- Pb2SSe in R-3m, (11-20) face, slab thickness = 8.6 Å: PBEsol electron affinity 3.38 eV
- Y2Ni2BiSb in R3m, (11-20) surface, 8.9 Å film: PBEsol electron affinity 3.48 eV
- ScAg2Al in Fm-3m: PBEsol density of states within about 0.4 eV of the Fermi level 0.377 states/eV per atom
- HfS2 (hafnium disulphide), nanosheet: PBE electron affinity 5.11 eV
- HfSnO4 in I4_1/amd, zirconium-on-hafnium substitution, on 1 of 4 sublattice sites: PBE substitution energy 0.11 eV
- AlBP2 in R3m, neutral Li interstitial, 28-atom cell: PBEsol largest shift of a host atom 0.085 Å
- Sc2Ge2SeS4 in P3m1: SCAN hole mass (harmonic mean over directions) 0.455 m_e
- AgCuAs2S2 in Pmn2_1: PET-OMat-S (machine-learned potential) formation energy -0.12 eV per atom